Calculated properties

ZnNiO2 (R3m), spins 90° spiral
functional: DFT (PBEsol)
magnetic moment: 0.00 μB per atom

RhCoRu2Ni2 (Cm), under 16 GPa pressure
functional: DFT (PBEsol)
magnetic moment: 0.27 μB per atom

LiMnBi (P4/nmm)
functional: TASK
magnetic moment: 0.00 μB per atom

WFeRu6 (P4/mmm), under +2.25% shear between [001] and [110]
functional: DFT (PBEsol)
remark: not the ground state
magnetic moment: 0.00 μB per atom

MoFeIrGe (F-43m)
functional: DFT-LDA
remark: not the ground state
magnetic moment: 0.47 μB per atom

Sr2Ni3O5 (Immm)
functional: DFT (PBEsol)
magnetic moment: 0.30 μB per atom

Ru4Co2PdNi (Amm2)
functional: r2SCAN meta-GGA
magnetic moment: 0.73 μB per atom

EuPdRuGe2 (I-4m2)
functional: PBEsol+SOC
magnetic moment: 1.37 μB per atom

Co2RuSi2 (R3m)
functional: DFT (PBEsol)
magnetic moment: 0.22 μB per atom

Co3Pt2Al3 (R-3m), constrained to the Co3Pt2Ni3 lattice
functional: HSE06 hybrid DFT
magnetic moment: 0.76 μB per atom

TaMoIr2Co4 (Amm2)
functional: DFT (PBEsol)
magnetic moment: 0.05 μB per atom

Fe3PtNi4 (Pmmm), uniaxial [100] strain of +1%
functional: r2SCAN meta-GGA
magnetic moment: 1.50 μB per atom

ZrMnPt2 (I-4m2), parallel spins
functional: DFT (PBEsol)
magnetic moment: 0.90 μB per atom

NiSeO4 (Cmcm)
functional: PBEsol+SOC
remark: not the ground state
magnetic moment: 0.33 μB per atom

FeRh2In3 (P4/mmm)
functional: DFT (PBEsol)
remark: not the ground state
magnetic moment: 0.35 μB per atom

Ti3Cu2In3 (P-62m)
functional: HSE06 hybrid DFT
magnetic moment: 0.12 μB per atom